Crystal	Symmetry	experimental value	Method	Remark	Result
cubic SrTiO3 (110)/orthorhombic CaBr2 (010) stack	-	-	r2SCAN+rVV10	-	work per unit area to separate the interface into two free surfaces 0.761 J/m²; shortest film–substrate distance 2.20 Å; interface dipole Δ -1.12 eV
Pd/GaSb (110) interface	-	Pd on GaSb: Schottky barrier for electrons = 0.6 eV (300 K, n-type; average where reported values spread)	r2SCAN with HSE06 band edges	this method failed a lab check: a barrier's change between two contacts on one III–V crystal; this method failed a lab check: a barrier's change between two nitrides or other such compounds on Si or Ge	n-type SBH 0.388 eV; p-type SBH 0.150 eV
(11-22) Fe3Sc2Si surface	P63/mmc, no. 194	-	r2SCAN meta-GGA	-	γ_surf 2.03 J/m²
AgMg(110) on Ta2C(01−12) (anti-CdI2 structure)	-	-	r2SCAN+rVV10	-	reversible work per unit area to separate the interface into two free surfaces 2.55 J/m²; effective work of adhesion min(W_sep, 2γ_metal) 2.18 J/m²; wetting angle θ 0 deg; interface distance d_int 1.97 Å
cubic RbF (100)/orthorhombic BaTiO3 (100) stack	-	-	r2SCAN+rVV10	-	work per unit area to separate the interface into two free surfaces 1.75 J/m²; shortest film–substrate distance 2.06 Å; interface dipole Δ -2.69 eV
AlAs/GaAs heterojunction, (110) orientation, at the in-plane lattice constant of In0.4375Al0.5625As	-	the interface of AlAs with GaAs: valence band offset = 0.45 eV (in size, p-p heterojunction, charge transport analysis); the interface of GaAs with AlAs: conduction band offset = 0.29 eV (AlAs's edge is the higher, 300 K)	HSE06 + SOC	-	conduction band step from AlAs to GaAs -0.666 eV; valence band step from GaAs to AlAs -0.550 eV; calculated bandgap of AlAs 1.84 eV; calculated bandgap of GaAs 0.624 eV
ZrO2 with a NbRe metal gate	-	-	r2SCAN with HSE06 band edges	a learned potential made the glass; doubtful	p-type SBH 3.95 eV
rhombohedral AlF3 (01-12)/orthorhombic Ag2GeO3 (010) stack, fit 2	-	-	r2SCAN+rVV10	-	work per unit area to separate the interface into two free surfaces 1.03 J/m²; shortest film–substrate distance 1.80 Å; interface dipole Δ 1.47 eV
Pm-3m ScRh3(111) on P63/m Ca5P3O12F(0001)	-	-	r2SCAN+rVV10 with HSE06 band edges	this method failed a lab check: a barrier's change between two metals on one substrate	n-type SBH 3.31 eV; p-type SBH 4.24 eV
bilayer with PtSSe on top of ZrS2	-	-	HSE06 with r2SCAN's spin-orbit shift	-	calculated bandgap of ZrS2 1.98 eV; calculated bandgap of PtSSe 2.11 eV
hexagonal MoS2 (0001) grown on rock-salt NaI (100)	-	-	r2SCAN+rVV10 with HSE06 band edges	-	valence band step from NaI to MoS2 0.518 eV; conduction band step from NaI to MoS2 -2.50 eV
Ru/Ga2AsSb (110) interface	-	-	r2SCAN with HSE06 band edges	this method failed a lab check: a barrier's change between two contacts on one III–V crystal; this method failed a lab check: a barrier's change between two nitrides or other such compounds on Si or Ge	n-type SBH -0.0449 eV; p-type SBH 0.457 eV